DFT results

crystal & symmetry & case & theory & result \\
\hline
Cs$_{2}$AgAs & Cmcm & (001) biaxial strain, ε = +1.5% & r2SCAN & longest Ag bond length in the first coordination shell 2.546 Å; out-of-plane strain ε$_{⊥}$ for the (001) orientation -1.340 % \\
Au$_{3}$Ag$_{2}$ & C2/m & (001) biaxial strain, ε = +2.4% & r2SCAN & longest Ag bond length in the first coordination shell 2.981 Å; out-of-plane strain ε$_{⊥}$ for the (001) orientation -3.379 % \\
TiAg & Pmma & - & r2SCAN & longest Ag bond length in the first coordination shell 2.930 Å \\
CaAg3Ga2 & Cmmm & -1% biaxial strain in the (001) plane & r2SCAN & longest Ag bond length in the first coordination shell 3.400 Å; out-of-plane strain ε$_{⊥}$ for the (001) orientation 0.640 % \\
PdPt5Ag2 & Immm & - & r2SCAN & longest Ag bond length in the first coordination shell 2.820 Å \\
NiAg$_{5}$ & Cmmm & (001) biaxial strain, ε = -0.75% & r2SCAN & longest Ag bond length in the first coordination shell 2.907 Å; out-of-plane strain ε$_{⊥}$ for the (001) orientation 1.122 % \\
AgF$_{2}$ & P2$_{1}$/c & (001) biaxial strain, ε = -0.5% & PBEsol & longest Ag bond length in the first coordination shell 2.088 Å; out-of-plane strain ε$_{⊥}$ for the (001) orientation 0.941 % \\